SevenNet-0 (machine-learned potential) run on Ta2Se5 in Cmmm, No. 65 finished: E_f = -0.46 eV atom⁻¹
r2SCAN+rVV10 run on Al3NiCu2 in P4/mmm, No. 123 finished: E_f = -0.37 eV atom⁻¹
HSE run on CoSi in Immm finished: E_f = -0.22 eV atom⁻¹ [expt.: CoSi (P213): formation enthalpy = -100 kJ/mol (298 K)]
r2SCAN+D3(BJ)-ATM run on ordered LaAu2Zn1.5Cd0.5 in C222, No. 21 finished: E_f = -0.60 eV atom⁻¹